Simulation summary

hexagonal Ti2NiAs2 in P6_3/mmc
functional: r2SCAN
G-modulus: 63.2 GPa
E-modulus: 165 GPa
Poisson's ratio: 0.31
density: 6.60 g cm⁻³
hydrostatic bulk modulus: 136 GPa
universal anisotropy index A^U: 0.44

orthorhombic Ba5Sn2Te2 in Cmce
functional: r²SCAN+rVV10 shifted to the HSE06 gap
refractive index n (λ → ∞): 3.27
ion-clamped dielectric constant: 10.7
optical constant n at 589 nm: 3.47
optical birefringence (λ → ∞): 0.249
refractive-index anisotropy at 589 nm: 0.236
photon energy at which the direct absorption coefficient reaches 1 μm⁻¹: 0.85 eV

triclinic Tl2ZnSnCl6 in P1
functional: r²SCAN+rVV10
effective electron mass at 15° to the [011] direction: 0.53 m_0
effective electron mass at 9° to the a direction: 0.74 m_0
effective electron mass at 12° to the [01−1] direction: 3.1 m_0

cubic V3Ni2N in P4_132
functional: r2SCAN
volume per atom: 11 Å³ per atom